Calculated properties

Q: What does PET-MAD-S 1.6 (machine-learned potential) give for a two-dimensional structure of ordered Hf0.5Zr0.5S2 (isotropic in-plane strain of +2%)?
A: The strain-induced change in total energy is 8.471 meV/atom and the avg. in-plane σ_2D (tension > 0) is 1.682 N/m.

Q: What does r2SCAN give for Ta2AlLaS8 [Cm, monoclinic] (biaxially strained by -1% in the (001) plane) (remark: doubtful: it includes the strain energy of another functional's geometry)?
A: The strain-induced change in total energy is 0.056 meV/atom.

Task: estimate the PBE result for ordered Hf0.25Zr0.5Ti0.25O2 [I-4, tetragonal] (biaxially strained by +1% in the (110) plane).
Answer: strain-induced change in total energy 0.448 meV/atom and average in-plane stress (σ_xx + σ_yy)/2 (tensile > 0) 0.683 GPa

Task: estimate the r2SCAN result for Pt4GeSi3 [Pmc21] (-2% uniaxial strain along [010]).
Answer: strain-induced change in total energy 3.869 meV/atom and σ (uniaxial, tension positive) -3.716 GPa

Q: What does PET-MAD-S 1.6 (machine-learned potential) give for ordered Ge0.5Si0.5O2 [C2, monoclinic] (-0.75% axial strain in the [100] direction)?
A: The strain-induced change in total energy is 0.170 meV/atom and the σ (uniaxial, tension positive) is -0.465 GPa.

Q: What does PBE give for ZrSiC2 [Cm, monoclinic] (-3% [001] uniaxial strain, lateral dimensions fixed)?
A: The strain-induced change in total energy is 12.77 meV/atom and the σ (uniaxial, tension positive) is -11.15 GPa.

Q: What does PET-OMat-S (machine-learned potential) give for GaInO3 [Cm, monoclinic] (-1.2% axial strain in the [010] direction)?
A: The strain-induced change in total energy is 1.068 meV/atom and the σ (uniaxial, tension positive) is -2.241 GPa.

Task: estimate the r2SCAN result for Hf3Zr2O10 [I4/mmm] (+3% biaxial strain in the (001) plane, other dimensions held).
Answer: strain-induced change in total energy 38.64 meV/atom and average in-plane stress (σ_xx + σ_yy)/2 (tensile > 0) 18.48 GPa

Q: What does PET-OMAD-S (machine-learned potential) give for Mo4VSi10 [I4/mmm, tetragonal] (-0.8% axial strain in the [001] direction)?
A: The strain-induced change in total energy is 1.106 meV/atom and the σ (uniaxial, tension positive) is -3.449 GPa.

Q: What does PET-OMat-S (machine-learned potential) give for Zn2MgO3 [Cm, monoclinic] (biaxially strained by -1.6% in the (001) plane)?
A: The strain-induced change in total energy is 4.003 meV/atom and the average in-plane stress (σ_xx + σ_yy)/2 (tensile > 0) is -3.305 GPa.

Q: What does vdW-DF-C09 give for ordered Zr0.5Ti0.5S1.5Se0.5 [P3m1, trigonal] ([1-100], [0001] shear strain component = +1.8%)?
A: The strain-induced change in total energy is 0.392 meV/atom and the σ_shear is 0.351 GPa.

Q: What does PBE give for MgCd2Se3 [P3m1, trigonal] (+1.5% axial strain in the [1-100] direction) (remark: doubtful: it includes the strain energy of another functional's geometry)?
A: The strain-induced change in total energy is -1.099 meV/atom.

Task: estimate the PBEsol result for ordered Ge0.75Si0.25 [C2/m, monoclinic] (-3% (001) biaxial strain, out-of-plane dimension fixed).
Answer: strain-induced change in total energy 24.63 meV/atom and average in-plane stress (σ_xx + σ_yy)/2 (tensile > 0) -6.343 GPa

Task: estimate the MACE-MPA-0+D3(BJ) (machine-learned potential) result for a sheet of Bi2Se2Te (-1% biaxial strain in its plane).
Answer: strain-induced change in total energy 1.426 meV/atom and avg. in-plane σ_2D (tension > 0) -0.757 N/m

Q: What does PET-OMat-S (machine-learned potential) give for ordered SrZr0.5Ti0.5O3 [Fm-3m, cubic] (+2% axial strain in the [111] direction)?
A: The strain-induced change in total energy is 3.378 meV/atom and the σ (uniaxial, tension positive) is 3.992 GPa.

Q: What does PET-OMat-S (machine-learned potential) give for Sc8InGaAl2N12 [P-1] (-4.5% biaxial strain in the (001) plane)?
A: The strain-induced change in total energy is 71.03 meV/atom and the average in-plane stress (σ_xx + σ_yy)/2 (tensile > 0) is -24.80 GPa.

Task: estimate the MACE-MPA-0 (machine-learned potential) result for Al2GaSb3 [Imm2, orthorhombic] (-2% axial strain in the [010] direction).
Answer: strain-induced change in total energy 2.659 meV/atom and σ (uniaxial, tension positive) -1.424 GPa

Q: What does Stillinger-Weber (force field) give for Cd5S4Se [Cm] (+3% biaxial strain in the (010) plane, other dimensions held)?
A: The strain-induced change in total energy is 20.31 meV/atom and the average in-plane stress (σ_xx + σ_yy)/2 (tensile > 0) is 4.020 GPa.

Task: estimate the MACE-MPA-0 (machine-learned potential) result for PdRh [P4/mmm, tetragonal] (-3.6% axial strain in the [110] direction).
Answer: strain-induced change in total energy 7.717 meV/atom and σ (uniaxial, tension positive) -4.493 GPa

Q: What does MACE-MPA-0 (machine-learned potential) give for CoCu [R-3m] (+1.5% uniaxial strain along [11-20], other dimensions held)?
A: The strain-induced change in total energy is 2.536 meV/atom and the σ (uniaxial, tension positive) is 4.587 GPa.

Task: estimate the SevenNet-0 (machine-learned potential) result for C15 Laves phase V2Ta (biaxially strained by -1.5% in the (001) plane).
Answer: strain-induced change in total energy 4.911 meV/atom and average in-plane stress (σ_xx + σ_yy)/2 (tensile > 0) -3.475 GPa

Q: What does PET-OMat-S (machine-learned potential) give for Mg2AsI [P3m1, trigonal] (biaxially strained by -1.5% in the (10-10) plane)?
A: The strain-induced change in total energy is 3.432 meV/atom and the average in-plane stress (σ_xx + σ_yy)/2 (tensile > 0) is -1.379 GPa.

Q: What does PBEsol give for BCT-zinc(II) oxide (-0.75% axial strain in the [100] direction)?
A: The strain-induced change in total energy is 0.168 meV/atom and the σ (uniaxial, tension positive) is -0.488 GPa.

Q: What does MACE-MPA-0 (machine-learned potential) give for Ni2PdPtSi4 [Pm, monoclinic] (biaxially strained by -2% in the (001) plane)?
A: The strain-induced change in total energy is 8.129 meV/atom and the average in-plane stress (σ_xx + σ_yy)/2 (tensile > 0) is -4.912 GPa.